crystal; system; method; remark; E_ads − E_ads(clean surface), positive if weaker [eV]
CH3 on Mo(110) in the presence of preadsorbed acac (2.3 ligands/nm²); 1.75 nm² cell, acac: acetylacetonate; optB88-vdW//rev-vdW-DF2; "the same calculation in rev-vdW-DF2 missed its lab check on clean surfaces; the layer has a lower arrangement that the search missed; the clean surface's cell may differ in width"; 0.08
Ru(Me-amd)2(CO)2 adsorbed on Al-terminated RuAl(100) precovered with 4.3 C2H5 per nm²; 1.61 nm² cell, Me-amd: N,N'-dimethylacetamidinate; optB88-vdW//rev-vdW-DF2; "the same calculation in rev-vdW-DF2 missed its lab check on clean surfaces; it binds differently on the clean surface"; 1.15
SiH3 adsorbed on Ru(0001) precovered with 3.1 Me-amd per nm²; 1.59 nm² cell, Me-amd: N,N'-dimethylacetamidinate; r²SCAN+rVV10//rev-vdW-DF2; "the same calculation in rev-vdW-DF2 missed its lab check on clean surfaces; the clean surface's cell may differ in width"; 0.65
SiHI2 adsorbed on Co/Si-terminated CoSi(100) precovered with 3.2 Me-amd per nm²; 1.56 nm² cell, Me-amd: N,N'-dimethylacetamidinate; RPBE//rev-vdW-DF2; "the same calculation in rev-vdW-DF2 missed its lab check on clean surfaces; the layer has a lower arrangement that the search missed; the clean surface's cell may differ in width"; 2.23
Rh(acac)(cod) adsorbed on Rh(111) precovered with 4.5 C2H5 per nm²; 1.57 nm² cell, acac: acetylacetonate, cod: 1,5-cyclooctadiene; r²SCAN+rVV10//rev-vdW-DF2; "the same calculation in rev-vdW-DF2 missed its lab check on clean surfaces; the slab's lower magnetic state isn't used; it binds differently on the clean surface"; 2.35
Ni(PF3)4(ads) on (Ni,Si)-terminated NiSi(111) with preadsorbed Ni (7.8 nm⁻²); 1.54 nm² of surface per periodic cell; optB88-vdW//rev-vdW-DF2; "the same calculation in rev-vdW-DF2 missed its lab check on clean surfaces; an adsorbed state may be short-lived; it binds differently on the clean surface"; -0.26
CHOH/Ir(111) with 1.9 EtCp nm⁻² preadsorbed; 1.61 nm² of surface per periodic cell; RPBE//rev-vdW-DF2; "the same calculation in rev-vdW-DF2 missed its lab check on clean surfaces; the clean surface's cell may differ in width"; 0.23
SiH4 adsorbed on a MnP-type RhSi(011) slab (axes b < a < c), Si-terminated and precovered with 10.1 F per nm²; 1.58 nm² of surface per periodic cell; r²SCAN+rVV10//rev-vdW-DF2; "the same calculation in rev-vdW-DF2 missed its lab check on clean surfaces; the surface itself rearranges; the layer rearranges into a lower form than its reference; an adsorbed state may be short-lived; it may split as it lands; may include a further rebuilding of the surface; it binds differently on the clean surface"; -0.11
Si2H6 adsorbed on Br-precovered (7.9 nm⁻²) Si-terminated TaSi2(10-12); 1.53 nm² of surface per periodic cell; RPBE//rev-vdW-DF2; "the same calculation in rev-vdW-DF2 missed its lab check on clean surfaces; the surface itself rearranges; it may split as it lands; an adsorbate has partly split; the layer has a lower arrangement that the search missed; may include a further rebuilding of the surface; it binds differently on the clean surface"; 0.61
SiH2Cl2 adsorbed on F-precovered (14.8 nm⁻²) Si-terminated Mo3Si(110); 1.35 nm² of surface per periodic cell; r²SCAN+rVV10//rev-vdW-DF2; "the same calculation in rev-vdW-DF2 missed its lab check on clean surfaces; the surface itself rearranges; the layer rearranges into a lower form than its reference; it may split as it lands; an adsorbed state may be short-lived; may include a further rebuilding of the surface; it binds differently on the clean surface"; 1.32